DFT results

r²SCAN+rVV10 predicts that the reaction Si-CH3 + HCl → Si-Cl + CH4 of one molecule with one Si-CH3 bond in organosilicate glass (SiCOH) with two methyl groups to three Si (modelled as Si27C18O45H54) (at one 1.83 Å bond picked for a low transition state, with the attacked Si bonded to 3 O and 1 C, and the leaving C to 3 H and 1 Si at angles of 111°, 111° and 111° to the bond) (remark: the glass is a bond-switching model) has a ΔZPE of the pre-reaction complex (vs. free molecule + bare glass) of 0.06 eV, a zero-point vibrational energy (ZPVE) correction to the saddle-point energy relative to the free molecule and the gas-free glass of 0.07 eV and a zero-point contribution to the reaction energy (referenced to the isolated molecule and the empty glass, by-product in the gas phase) of 0.09 eV. a collision-limit estimate on PBE0-D3(BJ) gives the gas-phase reaction Cr(CO)5(PEt3) → Cr(CO)4(PEt3) + CO (remark: not checked against measurements) a log10 of the upper limit to the high-pressure-limit rate constant (s⁻¹) at 200 °C of -2.2, a log10 of the upper limit to the high-pressure-limit rate constant (s⁻¹) at 300 °C of 1.5 and a log10 of the upper limit to the high-pressure-limit rate constant (s⁻¹) at 400 °C of 4.0. ωB97M(2)//PBE0-D3(BJ) gives the gas-phase reaction SiCl3(NHtBu) → SiCl3(NH2) + Me2C=CH2 (remark: not checked against measurements) a reaction enthalpy at 298 K of 70.3 kJ mol⁻¹. r²SCAN+rVV10 predicts that the reaction MoOF4 → MoOF3* + F* at a full inhibitor layer of acetylacetone (enol) (bound by Hacac → C5H7O2* + ½ H2; 3.3 per nm²) on clean Mo(110) surface (supercell area of 1.54 nm²) (remark: other bonds change too) has a d_short(Mo-F) of the reacting pairs at the TS of 2.13 angstrom, a longer active Mo-F distance in the transition state of 3.00 angstrom and a Mo–Mo distance at the reaction center in the transition-state structure of 3.48 angstrom.